Simulation summary

Al2TeO6 in P42/mnm
functional: r2SCAN
pressure derivative of the band gap: 43.5 meV/GPa
calculated volumetric deformation potential of the energy gap: -9.79 eV
calculated dE_g^dir/d ln V: -9.79 eV
bulk modulus under hydrostatic loading: 225 GPa